Calculated properties

[r2SCAN meta-GGA] ZrTiCuAu3 (Imm2): density = 12.85 g/cm³, average nearest-neighbour interatomic distance = 2.763 angstrom, cell parameter a = 4.879 angstrom, b = 4.882 angstrom, lattice constant c = 17.21 angstrom, mean nearest-neighbour (NN) distance of zirconium for a coordination number of 10 = 2.848 angstrom